C4H8CuF2N2O2 (space group P21/c)
functional: r2SCAN+rVV10
bulk modulus K: 18 GPa

rhombohedral ordered SnTe₀.₅Se₀.₅ (space group #166)
functional: r2SCAN+rVV10
D(E_F): 0.006 per eV per atom

Gd2Re2Si2B (space group C2/m)
functional: DFT-r2SCAN
Gd 5d electron count per atom (filled states): 2.1
band center ε_5d − E_F of occupied Gd states: -2.80 eV
Gd 4f electron count per atom (filled states): 7.0
band center ε_4f − E_F of occupied Gd states: -5.08 eV
Re 5d electron count per atom (filled states): 6.0
band center ε_5d − E_F of occupied Re states: -2.97 eV

cubic RuPt₇ (space group #225)
functional: DFT-r2SCAN
Ru 4d electron count per atom (filled states): 7.1
band center ε_4d − E_F of occupied Ru states: -2.90 eV
Pt 5d electron count per atom (filled states): 8.9
band center ε_5d − E_F of occupied Pt states: -3.55 eV

orthorhombic TiMn₂Ir₃ (space group #65)
functional: DFT-r2SCAN
absolute local spin moment on Ir including SOC: 0.41 Bohr magnetons
net spin moment μ_S from a spin-orbit calculation: 9.02 μB per formula unit

tetragonal Hf₄Co₃Al₁₆ (space group #123)
functional: DFT-r2SCAN
D(E_F): 0.32 per eV per atom

Mg6PtCu5 (space group Cmmm)
functional: DFT-r2SCAN
mean atoms-in-molecules (AIM) charge on Mg: 1.57 e
mean atoms-in-molecules (AIM) charge on Pt: -2.52 e
mean atoms-in-molecules (AIM) charge on Cu: -1.38 e

orthorhombic CsPbNpO₆ (space group #74)
functional: DFT-r2SCAN
electric field gradient V_zz at Cs: 0.69 ×10²¹ V/m²
EFG asymmetry parameter η at the Cs site: 0.35
magnitude of e²qQ/h at the Cs site: 0.058 MHz
highest nuclear quadrupole resonance frequency of cesium: 0.012 MHz
electric field gradient V_zz at Pb: -43.7 ×10²¹ V/m²
EFG asymmetry parameter η at the Pb site: 0.06

Ti4AlC2P (space group P-6m2)
functional: DFT-r2SCAN
resistivity × MFP, worst axis: 25.3 ×10⁻¹⁶ Ω m²

tetragonal HfPt₅P (space group #123)
functional: DFT-r2SCAN
resistivity × MFP, worst axis: 31.4 ×10⁻¹⁶ Ω m²

La2MnNi3As4 (space group P-4m2)
functional: DFT-r2SCAN
electric field gradient V_zz at La: -0.58 ×10²¹ V/m²
EFG asymmetry parameter η at the La site: 0.13
magnitude of e²qQ/h at the La site: 2.90 MHz
highest nuclear quadrupole resonance frequency of lanthanum: 0.619 MHz
electric field gradient V_zz at Mn: 0.34 ×10²¹ V/m²
EFG asymmetry parameter η at the Mn site: 0.00

monoclinic MnZrTiSe₄ (space group #8)
functional: DFT-r2SCAN
resistivity × MFP, worst axis: 179 ×10⁻¹⁶ Ω m²
transport spin polarization P_t: -82 %

CuZnRhO4 (space group Imma)
functional: DFT-r2SCAN
shear modulus μ: 60.0 GPa
Young's modulus: 163 GPa
Poisson's ratio (μ): 0.36
volumetric mass density: 6.63 g/cc
inverse volume compressibility: 188 GPa
universal anisotropy factor A_U: 0.36

trigonal BiCoPtO₆ (space group #163)
functional: r2SCAN+U
magnitude of e²qQ/h at the Co site: 1.70 MHz
highest nuclear quadrupole resonance frequency of cobalt: 0.364 MHz
electric field gradient V_zz at O: -13.0 ×10²¹ V/m²
EFG asymmetry parameter η at the O site: 0.54
magnitude of e²qQ/h at the O site: 8.04 MHz
highest nuclear quadrupole resonance frequency of oxygen: 2.30 MHz

RbLiNpTe3 (space group Cmcm)
functional: r2SCAN+rVV10
electric field gradient V_zz at Rb: 0.66 ×10²¹ V/m²
EFG asymmetry parameter η at the Rb site: 0.05
magnitude of e²qQ/h at the Rb site: 2.12 MHz
highest nuclear quadrupole resonance frequency of rubidium: 1.06 MHz
electric field gradient V_zz at Li: -0.037 ×10²¹ V/m²
EFG asymmetry parameter η at the Li site: 0.79

tetragonal Y₃CrPt₁₂ (space group #123)
functional: DFT-r2SCAN
E_f: -0.85 eV/atom